Computed values

According to LAK on r2SCAN geometries, an O atom (bonded to 1 Ga and 3 Zn; 2.93 Å from the defect) at interstitial H (charge +1; as a hydroxyl; nearest metals Zn at 2.3 Å, Zn at 2.4 Å, Zn at 2.5 Å, Ga at 2.8 Å and Zn at 2.8 Å) in amorphous In-Ga-Zn-O (In:Ga:Zn = 1:3:6) (remark: such values missed their lab check; a learned potential made the glass) has a ¹⁷O quadrupolar coupling constant C_Q of -3.66 MHz.